DFT results

[DFT (r2SCAN)] BaIr2Sn5 intermetallic (Immm, no. 71): formation energy from the elements = -0.36 eV per atom